DFT results

Ga substituting for Si in willemite-II Si3N4 (I-43d) (1 in 12) was studied in DFT (PBE), where its cell spin magnetic moment equals 0.999 μ_B and its largest local spin magnetic moment μ_spin equals 0.071 μ_B.
FeNi2 (I4/mmm) was studied in SevenNet-l3i5 (machine-learned potential), where its V/N equals 11.4 Å³ per atom.
In2CTe(11-20) surface (R3m) (8.0 Å film) was studied in r2SCAN meta-GGA (remark: doubtful: it includes the strain energy of another functional's geometry), where its surface formation energy equals 0.52 J/m^2.
A sheet of tetradymite-type Sb2SeTe2 (2 layers) was studied in DFT-LDA, where its VBM depth below vacuum equals 4.95 eV.
Within r2SCAN+rVV10, a sheet of 2H-WSSe (1 layer) is found to have a cleavage energy of 0.38 J/m^2.
Substitutional Se on the Te site (SeTe) in TiRuTe (F-43m) (1 in 8) was studied in r2SCAN meta-GGA, where its unit-cell edge length a equals 6.079 Å, its average bond length at the dopant site (4 nearest neighbors) equals 2.595 Å and its change in average atomic volume equals -1.284 %.
ScAu3(0001) surface (P63/mmc) (9.6 Å film) was studied in r2SCAN meta-GGA, where its computed E_gap equals 0.00 eV.
The neutral Si vacancy (VSi) (next to 3 C) in CSi3 (R3m) (28-atom cell, Si-rich) was studied in DFT (PBE) (remark: doubtful: it includes the strain energy of another functional's geometry), where its energy of formation equals -1.96 eV.
Sn2Ge6S3Se5 (Pm) was studied in rSCAN, where its average electron effective mass equals 0.28 m_e.
CoNi3(100) surface (I4/mmm) (6.9 Å film) was studied in DFT (PBEsol), where its DOS within ~0.2 eV of E_F equals 1.519 states/eV per atom, its spin polarization ratio near the Fermi energy equals -75.45 % and its largest local spin magnetic moment μ_spin equals 1.886 μ_B.
ordered Mg0.875Zn0.125S0.75Se0.125Te0.125 (Cm) was studied in DFT (PBEsol), where its E_form equals -1.21 eV per atom.
Substitutional Bi on the Sn site (BiSn) in SnSi5 (P3m1) (1 in 4) was studied in MACE-MPA-0 (machine-learned potential), where its substitution energy E_sub equals 0.78 eV.
Within r2SCAN+rVV10, a sheet of rhombohedral chromium trichloride (1 layer) is found to have a cleavage energy of 0.21 J/m^2.
Within DFT (PBE), SnGe2SeTe2(11-20) surface (P3m1) (4.2 Å film) is found to have a VBM depth below vacuum of 4.48 eV.
Within PBEsol+D3, a sheet of As4P3Br3 (Cm) (1 layer) is found to have a computed minimum direct energy gap of 0.907 eV.
A neutral Al-on-Cu antisite (AlCu) (next to 7 Al, 3 Cu and 1 Pt) in PtNi2Cu2Al5 (P3m1) (30-atom cell) was studied in DFT-LDA, where its DOS within ~0.4 eV of E_F equals 0.279 states/eV per atom.
Substitutional vanadium on the Ti site (site 1 of 3) in Ti3HfCN3 (R3m) (under +4.5% of biaxial strain in the (0001) plane, 1 in 12) was studied in r2SCAN meta-GGA (remark: doubtful: it includes the strain energy of another functional's geometry), where its substitution energy E_sub equals 1.27 eV.
Within PET-OMat-S (machine-learned potential), WGeSi (I4mm) is found to have a C44 of 142.5 GPa.
SnSi2CGe2 (P3m1) was studied in MACE-MPA-0 (machine-learned potential), where its lowest zone-center optical phonon frequency (negative if imaginary) equals 58.28 cm^-1.
HfTi2N3 (P2/m) was studied in DFT (PBE), where its unit-cell edge length a equals 5.347 Å, its unit-cell parameter b equals 3.093 Å and its c-axis lattice parameter equals 7.546 Å.
ordered W0.4Mo0.6(110) surface (C2/m) (12.6 Å film) was studied in MACE-MPA-0 (machine-learned potential), where its surface formation energy equals 3.40 J/m^2.
Within PET-OMat-S (machine-learned potential), ordered Cd0.5Mg0.375Zn0.125Se0.375Te0.625 (Pm) is found to have an E_form of -0.69 eV per atom.
Ba2SrSn3O9 (P-3m1) was studied in MACE-MPA-0 (machine-learned potential), where its bulk modulus equals 135 GPa.
Within PBE+D3, Zn2Al3 (Immm) is found to have an E_form of 0.02 eV per atom.